Formula & Symmetry & Case & expt. & Theory & Remark & Result \\
\hline
AlN & - & Mn atom occupying an Al lattice site, spin magnetic moments of 4 and 5 μB in charge states 0 and -1, respectively & AlN (P63mc): defect level above the valence band = 2.6 eV (for Mn, deep acceptor, photoionization absorption bands) & r²SCAN & this method missed its lab check & E(0/-1) - E$_{VBM}$ 2.08 eV; E$_{CBM}$ - E(0/-1) 2.82 eV \\
ordered AlSb$_{0.75}$As$_{0.25}$ & P-43m & H atom occupying an As lattice site, alloy with ordered site occupancies & - & DD-RSH-CAM & spin-orbit coupling matters here, and is left out & E(+2/0) - E$_{VBM}$ 0.54 eV; E$_{CBM}$ - E(+2/0) 0.93 eV \\